Computed values

4H-SiC (space group P63mc), Cr on Si's site, 4H polytype, charge -2, spin 2, on the quasi-cubic site of Si, about C3v symmetry, nucleus: C with 3 Si at 1.81 to 1.83 Å and 1 Cr at 2.07 Å, 2.07 Å from the atom with the most spin, mean of 3 alike by PBEsol on HSE06 geometries → carbon-13 contact hyperfine coupling -7.82 MHz, dipolar ¹³C hyperfine coupling constant T (A∥ = a_iso + 2T) -0.78 MHz, spin density integrated over the atom's Voronoi cell 0.043 electrons
cubic diamond (carbon), vacancy-H pair (V_{C}–H_{i}), charge -2, spin 1/2, about Cs symmetry, nucleus: C with 1 H at 1.10 Å and 3 C at 1.51 to 1.52 Å, 2.71 Å from the atom with the most spin by DD-PBE0 on HSE06 geometries → carbon-13 contact hyperfine coupling -7.40 MHz, dipolar ¹³C hyperfine coupling constant T (A∥ = a_iso + 2T) -0.61 MHz, spin density integrated over the atom's Voronoi cell -0.001 electrons